Simulation summary

trigonal Zn₅SeS₄ (space group P3m1) by r2SCAN meta-GGA => highest polar longitudinal frequency 340 cm-1
magnesiotaaffeite-2N'2S (Mg₃BeAl₈O₁₆), 600 K by r2SCAN meta-GGA => lattice thermal conductivity 10 W/(m K), isotopically pure lattice thermal conductivity 10 W/(m K), lattice thermal conductivity in 100 nm grains 7.5 W/(m K), lattice thermal diffusivity 2.5 mm²/s, isochoric heat capacity 4.00 MJ/(m³ K), heat capacity weighted anharmonic linewidth percent of frequency 1.7
monoclinic MgB₂O₄ (space group C2/c) by r2SCAN meta-GGA => highest phonon frequency 1284 cm-1, highest longitudinal phonon frequency at gamma 1284 cm-1, mean phonon frequency 625 cm-1, Debye temperature of the mean phonon frequency 1199 K, widest phonon gap 0 cm-1, zero point energy 116.3 meV/atom
Ca3In2As4 (space group Pnnm) by r2SCAN with spin–orbit coupling (remark: The undoped crystal's own electrons and holes change the coefficient by 10 μV/K or more up to 10¹⁸ per cm³ at 900 K, and the second set's often at heavier doping and lower temperature too. Those values hang on the gap, and on giving electrons and holes the same relaxation time. r2SCAN usually makes a gap too narrow. HSE06 gives these bands a gap of 0.82 eV) => undoped Seebeck coefficient with scattering by density of states (300 K) -897 μV/K, undoped Seebeck coefficient with scattering by density of states (600 K) -469 μV/K, undoped Seebeck coefficient with scattering by density of states (900 K) -295 μV/K
Ni₂CoO₂(BO₃) ludwigite by r2SCAN+U and HSE06 => electronic permittivity 4.75, ionic permittivity 4.01, refractive index 2.18, birefringence 0.141, reflectance below the gap 0.138, electronic polarisability 10.7 Å³ per formula unit
MnHfSb2O8 (space group Cmmm) by r2SCAN+U and HSE06 => strongest infrared line 364 cm-1, strongest infrared line's intensity 2883 km/mol, total infrared intensity 10421 km/mol, highest polar longitudinal frequency 826 cm-1
Lu2O2S (space group P-3m1), at 300 K by r2SCAN meta-GGA => frequency below which heat is carried (50%) 69 cm-1, frequency below which heat is carried (90%) 148 cm-1
rhombohedral SrGeF (space group R3̄m) by r2SCAN meta-GGA => isochoric specific heat at 298 K 0.391 J/(g K)
orthorhombic BaEr₂Se₄ (space group Pnma) by r2SCAN+rVV10 => mean on site force constant (Ba) 72 N/m, mean on site force constant (Er) 122 N/m, mean on site force constant (Se) 96 N/m
orthorhombic Ba₂PdO₃ (space group Immm) by r2SCAN with spin–orbit coupling (remark: The undoped crystal's own electrons and holes change the coefficient by 10 μV/K or more up to 10¹⁸ per cm³ at 300 K, up to 10²⁰ at 600 K and up to 10²⁰ at 900 K, and the second set's often at heavier doping and lower temperature too. Those values, of which some even have their sign reversed, hang on the gap, and on giving electrons and holes the same relaxation time. r2SCAN usually makes a gap too narrow. HSE06 gives these bands a gap of 1.70 eV) => undoped Seebeck coefficient (300 K) -375 μV/K, undoped Seebeck coefficient (600 K) -246 μV/K, undoped Seebeck coefficient (900 K) -200 μV/K
monoclinic Ru₂SeS₃ (space group P2₁) by r2SCAN meta-GGA => highest polar longitudinal frequency 413 cm-1
Na4OBr2 (space group I4/mmm) by r2SCAN meta-GGA => strongest infrared line 413 cm-1, strongest infrared line's intensity 436 km/mol, total infrared intensity 1294 km/mol, highest polar longitudinal frequency 449 cm-1
orthorhombic CuSi₂P₃ (space group Imm2) by r2SCAN meta-GGA => formation energy -0.27 eV per atom
orthorhombic Ga₂Se₃ by r2SCAN and r2SCAN+rVV10 => static dielectric constant 10.3
monoclinic K₂Hg₃Ge₂S₈ (space group C2), conduction electrons by HSE06 with spin–orbit coupling => Seebeck coefficient at 300 K (doping 1e+18 per cm³) -378 μV/K, Seebeck coefficient at 300 K (doping 1e+19 per cm³) -190 μV/K, Seebeck coefficient at 300 K (doping 1e+20 per cm³) -58 μV/K
rhombohedral Sb₂TeSe₂ (space group R3̄m) by r2SCAN+rVV10 => formation energy -0.19 eV per atom
tetragonal BaGaAlTe₄ (space group P4/nbm) by HSE06 hybrid DFT => electronic permittivity 6.68, refractive index 2.59, birefringence 0.282, reflectance below the gap 0.196, electronic polarisability 38.1 Å³ per formula unit
monoclinic CsH₃PO₃F (space group P2₁/c) by r2SCAN+rVV10 and r2SCAN => strongest infrared line 1990 cm-1, strongest infrared line's intensity 2609 km/mol, total infrared intensity 11193 km/mol, highest polar longitudinal frequency 2832 cm-1
Zn3BeTe4 (space group P-43m) by r2SCAN and r2SCAN+rVV10 => highest polar longitudinal frequency 431 cm-1
tetragonal Ba₂Mn₃Sb₂O₂ (space group I4/mmm) by r2SCAN meta-GGA => nearest neighbours (Mn–O) 2.17 Å, nearest neighbours (Mn–Sb) 2.73 Å, nearest neighbours (Ba–O) 2.77 Å
NaNiF3 (space group Pnma) by r2SCAN+U and HSE06 => electronic permittivity 2.21, ionic permittivity 3.90, refractive index 1.49, birefringence 0.003, reflectance below the gap 0.038, electronic polarisability 3.87 Å³ per formula unit; vs experiment: refractive index = 1.462 (at 589 nm)
BaSb2 (space group P21/m) by r2SCAN with spin–orbit coupling (remark: The undoped crystal's own electrons and holes change the coefficient by 10 μV/K or more up to 10²⁰ per cm³ at 300 K, up to 10²⁰ at 600 K and up to 10²⁰ at 900 K, and the second set's often at heavier doping and lower temperature too. Those values, of which some even have their sign reversed, hang on the overlap, and on giving electrons and holes the same relaxation time. r2SCAN can close a real gap) => undoped Seebeck coefficient (300 K) -32 μV/K, undoped Seebeck coefficient (600 K) -35 μV/K, undoped Seebeck coefficient (900 K) -35 μV/K
monoclinic Bi₂Sn₄Se₇ (space group C2/m), p-type conduction by r2SCAN with spin–orbit coupling (remark: The undoped crystal's own electrons and holes change the coefficient by 10 μV/K or more up to 10²⁰ per cm³ at 300 K, up to 10²⁰ at 600 K and up to 10²¹ at 900 K, and the second set's often at heavier doping and lower temperature too. Those values, of which some even have their sign reversed, hang on the overlap, and on giving electrons and holes the same relaxation time. r2SCAN can close a real gap. HSE06 gives these bands no gap) => Seebeck coefficient at 300 K (doping 1e+18 per cm³) -54 μV/K, Seebeck coefficient at 300 K (doping 1e+19 per cm³) -44 μV/K, Seebeck coefficient at 300 K (doping 1e+20 per cm³) 53 μV/K, Seebeck coefficient at 300 K (doping 1e+21 per cm³) 18 μV/K
triclinic MgGaAlTe₃Se (space group P1) by HSE06 hybrid DFT => electronic permittivity 6.56, refractive index 2.56, birefringence 0.075, reflectance below the gap 0.192, electronic polarisability 32.8 Å³ per formula unit